Simulation summary

Task: estimate the r2SCAN meta-GGA result for Al2 Au2 C1 Ta2 [P-3m1, no. 164].
Answer: density 12.63 g/cm³, energy above competing phases 89 meV/atom, cohesive energy 5.81 eV/atom and states at Fermi level 0.14 per eV per atom

Q: What does r2SCAN meta-GGA give for Ni1 Sn1 [P2_13, no. 198] (no spin)?
A: The density is 9.17 g/cm³, the cohesive energy is 3.91 eV/atom and the states at Fermi level is 0.31 per eV per atom.

Q: What does r²SCAN+rVV10 give for Ag12Cd5HfSn5TcTe12Se12 [C2]?
A: The density is 5.97 g/cm³, the energy above competing phases is 133 meV/atom, the cohesive energy is 3.15 eV/atom and the states at Fermi level is 0.00 per eV per atom.

Task: estimate the r2SCAN meta-GGA result for Sc2HfIr2Au2 [I4/mmm].
Answer: density 14.14 g/cm³, cohesive energy 6.01 eV/atom and states at Fermi level 0.365 per eV per atom